First-principles data

Au1 Nb7 (space group P4/mmm) by GFN1-xTB (tight binding) => C44 63.14 GPa, ν_H 0.348, polycrystalline longitudinal sound velocity 4.129 km/s, polycrystalline shear wave velocity 1.994 km/s, Debye temperature from elastic wave velocities 255.2 K